Computed values

Task: estimate the DFT-HSE06 result for the (11-22) surface of SiO2 (P6222) (ending in O over Si, from the bulk band edges).
Answer: ionization potential (IP) 9.94 eV
In experiments on SiO2 (amorphous), the ionisation energy is 9.4 eV.

Q: What does DFT-r2SCAN give for pyrochlore Lu2Ti2O7(100) (Fd-3m) (top layer half a plane of Lu2Ti2, then O, from the bulk band edges)?
A: The ionization potential (IP) is 3.24 eV.

Task: estimate the r2SCAN+U result for the (100) surface of Ni2Ge3O8 (C2/m) (ending in Ni over 2 O, from the bulk band edges).
Answer: ionization potential (IP) 5.82 eV

Task: estimate the DFT-HSE06 result for Cs2NaC6N9(21-30) (P63/m) (top layer half a plane of N, then C, CN (out of CN2), N, NaN0.5 (out of NaN), N, C, CN (out of CN2), Cs, 1.5 N (out of 2 N) and C, from the bulk band edges).
Answer: ionization potential (IP) 7.12 eV

Task: estimate the DFT-HSE06 result for BaFeTeO6(001) (C2) (top layer half a plane of Ba, then O, from the bulk band edges).
Answer: ionization potential (IP) 4.40 eV

Task: estimate the DFT-HSE06 result for the (001) surface of Ba3Sc2O5F2 (I4/mmm) (ending in F over Ba, from the bulk band edges).
Answer: ionization potential (IP) 4.17 eV

Task: estimate the r2SCAN+rVV10 result for InGeSe(0001) (R-3m) (top layer Se, then In, from the bulk band edges).
Answer: ionization potential (IP) 5.23 eV

Q: What does DFT-r2SCAN give for Lu2Si2O7(111) (C2/m) (top layer O, then LuO, from the bulk band edges)?
A: The ionization potential (IP) is 6.75 eV.

Q: What does r2SCAN+U+rVV10 give for CsTi2Cl7(100) (P21/m) (top layer Cs, then Cl, from the bulk band edges)?
A: The ionization potential (IP) is 5.56 eV.

Task: estimate the DFT-r2SCAN result for orthorhombic CaTiO3(001) (Pnma) (top layer 2 O, then O, from the bulk band edges).
Answer: ionization potential (IP) 6.52 eV

Q: What does DFT-r2SCAN give for Ag2BeSiS4(001) (I-4) (top layer half a plane of AgBe, then 2 S, from the bulk band edges)?
A: The ionization potential (IP) is 6.43 eV.

Q: What does r2SCAN+rVV10 give for MgCdTe2(001) (P-4m2) (top layer half a plane of Cd, then Te, from the bulk band edges)?
A: The ionization potential (IP) is 5.73 eV.

Q: What does r2SCAN+rVV10 give for BaMg2Sb2(101) (I4/mmm) (top layer Sb, then Mg, from the bulk band edges)?
A: The ionization potential (IP) is 4.74 eV.

Q: What does DFT-r2SCAN give for melilite-type Na2ZnV2O7(100) (top layer NaO, then VO, from the bulk band edges)?
A: The ionization potential (IP) is 5.89 eV.

Q: What does r2SCAN+rVV10 give for Mg(ClO4)2·2H2O(100) (C2/m) (top layer O, then O and 2 H, from the bulk band edges)?
A: The ionization potential (IP) is 8.44 eV.

Q: What does DFT-HSE06 give for BaSeO3(10-1) (P21/m) (top layer Se, then 2 O, from the bulk band edges)?
A: The ionization potential (IP) is 6.63 eV.

Q: What does DFT-HSE06 give for the (10-2) surface of Bi3SbTe6 (P21/m) (ending in Te over Te and SbTe2, from the bulk band edges)?
A: The ionization potential (IP) is 5.26 eV.

Q: What does DFT-HSE06 give for BaCu2SnSeS3(1-10) (P1) (top layer Cu, then SeS, from the bulk band edges)?
A: The ionization potential (IP) is 5.76 eV.

Q: What does DFT-r2SCAN give for a (001) slab of warwickite MgGaO(BO3) (top layer half a plane of O, then Ga, from the bulk band edges)?
A: The ionization potential (IP) is 7.96 eV.

Task: estimate the DFT-HSE06 result for Sr3GaRhO6(11-20) (R-3c) (top layer 2 Sr, then 2 O, from the bulk band edges).
Answer: ionization potential (IP) 3.46 eV

Q: What does DFT-r2SCAN give for GeSi7O16(01-11) (P3121) (top layer 3 O, then O, from the bulk band edges)?
A: The ionization potential (IP) is 8.34 eV.

Q: What does r2SCAN+rVV10 give for the (101) surface of Sr3SnS4 (I4/mmm) (ending in half a plane of SnS over SrS, from the bulk band edges)?
A: The ionization potential (IP) is 4.30 eV.

Task: estimate the DFT-HSE06 result for Co(VO)2(PO4)2(001) (P21/c) (top layer O, then half a plane of P and 2 O, from the bulk band edges).
Answer: ionization potential (IP) 8.15 eV

Q: What does DFT-HSE06 give for Hf(SeO3)2(001) (P21/c) (top layer Se (out of SeO), then O, O (out of SeO) and O, from the bulk band edges)?
A: The ionization potential (IP) is 7.47 eV.

Task: estimate the DFT-HSE06 result for InAlSb2(11-20) (R3m) (top layer InAlSb2, then InAlSb2, from the bulk band edges).
Answer: ionization potential (IP) 4.88 eV

Task: estimate the DFT-HSE06 result for Ta2NbO7F(120) (Cmmm) (top layer O, then TaO, from the bulk band edges).
Answer: ionization potential (IP) 7.70 eV

Q: What does DFT-HSE06 give for Sr4SnO6(10-11) (R-3c) (top layer O, then 2 Sr, from the bulk band edges)?
A: The ionization potential (IP) is 4.68 eV.

Q: What does DFT-HSE06 give for CrTaF6(112) (I4/mmm) (top layer half a plane of F, then F, from the bulk band edges)?
A: The ionization potential (IP) is 4.70 eV.

Q: What does DFT-HSE06 give for the (001) surface of MnSeO3 (P21/c) (ending in O over Se, from the bulk band edges)?
A: The ionization potential (IP) is 6.55 eV.

Q: What does DFT-HSE06 give for CsCN5(10-2) (P21/c) (top layer half a plane of N, then N, from the bulk band edges)?
A: The ionization potential (IP) is 6.13 eV.

Task: estimate the r2SCAN+rVV10 result for Na6MnTe4(11-20) (P63mc) (top layer Na (out of NaTe), then Te (out of NaTe) and Na, from the bulk band edges).
Answer: ionization potential (IP) 3.79 eV

Task: estimate the DFT-r2SCAN result for the (110) surface of Cu2GaAlSe4 (I-4) (ending in CuGaSe2 over CuAlSe2, from the bulk band edges).
Answer: ionization potential (IP) 5.16 eV